AlGaN4Sc2 in Cm, -4.5% (001) biaxial strain, out-of-plane dimension fixed / DFT-PBE / strain energy 76.48 meV atom⁻¹ / average in-plane stress (σxx + σyy)/2 (tensile > 0) -28.96 GPa